Calculated properties

1. GaPdSc [P63/mmc, no. 194]: DFT-r2SCAN product of resistivity and electron mean free path along the least favourable axis 15.9 ×10⁻¹⁶ Ω m²
2. Br5GeRa5 [C2/m, no. 12]: r²SCAN+rVV10 product of resistivity and electron mean free path along the least favourable axis 79.5 ×10⁻¹⁶ Ω m²
3. Sc2WC3 [Pbam]: DFT-r2SCAN product of resistivity and electron mean free path along the least favourable axis 46.9 ×10⁻¹⁶ Ω m²
4. Mg2Ag2Bi [P4/mbm]: DFT-r2SCAN product of resistivity and electron mean free path along the least favourable axis 11.7 ×10⁻¹⁶ Ω m²
5. CuNi2Sc4Zn [R-3m, no. 166]: DFT-r2SCAN product of resistivity and electron mean free path along the least favourable axis 11.7 ×10⁻¹⁶ Ω m²
6. As2CrMn [P-3m1, no. 164]: DFT-r2SCAN product of resistivity and electron mean free path along the least favourable axis 17.3 ×10⁻¹⁶ Ω m², spin polarization of the current 71 %
7. CaGaRh2Sn [P4/nmm, no. 129]: DFT-r2SCAN product of resistivity and electron mean free path along the least favourable axis 29.3 ×10⁻¹⁶ Ω m²
8. CuMg3Rh [Cmcm, no. 63]: DFT-r2SCAN product of resistivity and electron mean free path along the least favourable axis 19.5 ×10⁻¹⁶ Ω m²
9. CaNi14Y3 [R3m, no. 160]: DFT-r2SCAN product of resistivity and electron mean free path along the least favourable axis 21.9 ×10⁻¹⁶ Ω m², spin polarization of the current 23 %
10. KCuCoSe3 [P21/m]: DFT-r2SCAN product of resistivity and electron mean free path along the least favourable axis 455 ×10⁻¹⁶ Ω m²
11. Cu2FeSe4 [Imma, no. 74]: DFT-r2SCAN product of resistivity and electron mean free path along the least favourable axis 36.5 ×10⁻¹⁶ Ω m²
12. NiRu3Al4 [Pmmm]: DFT-r2SCAN product of resistivity and electron mean free path along the least favourable axis 14.6 ×10⁻¹⁶ Ω m²
13. Ni5Rh6W [C2/m, no. 12]: DFT-r2SCAN product of resistivity and electron mean free path along the least favourable axis 11.3 ×10⁻¹⁶ Ω m², spin polarization of the current 0.0 %
14. S4Y3 [Cmmm, no. 65]: DFT-r2SCAN product of resistivity and electron mean free path along the least favourable axis 33.6 ×10⁻¹⁶ Ω m²
15. Pd6GeSi2 [P-62m]: DFT-r2SCAN product of resistivity and electron mean free path along the least favourable axis 21.8 ×10⁻¹⁶ Ω m²
16. FeGe2In3La3 [P-62m, no. 189]: DFT-r2SCAN product of resistivity and electron mean free path along the least favourable axis 58.0 ×10⁻¹⁶ Ω m²
17. Ba2PtZn3 [Fmmm, no. 69]: DFT-r2SCAN product of resistivity and electron mean free path along the least favourable axis 21.9 ×10⁻¹⁶ Ω m²
18. Ca8Mn3N8 [C2/m, no. 12]: DFT-r2SCAN product of resistivity and electron mean free path along the least favourable axis 854 ×10⁻¹⁶ Ω m², spin polarization of the current -100 %
19. CaZn2 [Imma]: DFT-r2SCAN product of resistivity and electron mean free path along the least favourable axis 17.8 ×10⁻¹⁶ Ω m²
20. AlC2STa4 [P-6m2, no. 187]: DFT-r2SCAN product of resistivity and electron mean free path along the least favourable axis 69.9 ×10⁻¹⁶ Ω m²
21. Cu2FS [R-3m, no. 166]: DFT-r2SCAN product of resistivity and electron mean free path along the least favourable axis 27.4 ×10⁻¹⁶ Ω m²
22. CaGa2Ir2 [I4/mmm, no. 139]: DFT-r2SCAN product of resistivity and electron mean free path along the least favourable axis 51.5 ×10⁻¹⁶ Ω m²
23. As4CrV [Cm, no. 8]: DFT-r2SCAN product of resistivity and electron mean free path along the least favourable axis 98.7 ×10⁻¹⁶ Ω m²
24. CoCu2Sc2 [I4/mmm, no. 139]: DFT-r2SCAN product of resistivity and electron mean free path along the least favourable axis 24.8 ×10⁻¹⁶ Ω m², spin polarization of the current 26 %
25. AgGa [Pmmn, no. 59]: DFT-r2SCAN product of resistivity and electron mean free path along the least favourable axis 12.6 ×10⁻¹⁶ Ω m²
26. Pd2Pt6Zn [P42/mnm]: DFT-r2SCAN product of resistivity and electron mean free path along the least favourable axis 11.4 ×10⁻¹⁶ Ω m²
27. NbRu3V2 [Pmma, no. 51]: DFT-r2SCAN product of resistivity and electron mean free path along the least favourable axis 57.1 ×10⁻¹⁶ Ω m²
28. YPtAl3 [P21/m]: DFT-r2SCAN product of resistivity and electron mean free path along the least favourable axis 31.2 ×10⁻¹⁶ Ω m²
29. YSc2Sb [Cmcm]: r²SCAN+rVV10 product of resistivity and electron mean free path along the least favourable axis 66.6 ×10⁻¹⁶ Ω m²
30. ScZr5Ga3 [P63/mcm]: DFT-r2SCAN product of resistivity and electron mean free path along the least favourable axis 30.9 ×10⁻¹⁶ Ω m², spin polarization of the current -6 %
31. Ge2InLa4 [I-42d, no. 122]: DFT-r2SCAN product of resistivity and electron mean free path along the least favourable axis 43.1 ×10⁻¹⁶ Ω m²
32. Zr2CoAs [Amm2]: DFT-r2SCAN product of resistivity and electron mean free path along the least favourable axis 48.6 ×10⁻¹⁶ Ω m²